First-principles data

Compound  Symmetry  Case  Theory  Computed Eg [eV]
triclinic B5P2AsSb2  P1  ordered P1 structure with 56% unlike-atom pairs  LDA  1.00
SbNO2F6  Cmmm  -  TASK  4.58
tetragonal La4PSe3  I4/mmm  (001)-plane biaxial strain: +0.75%  r2SCAN+D3(BJ)-ATM  0.00
tetragonal GdAgS2  I41md  -  HSE06  1.91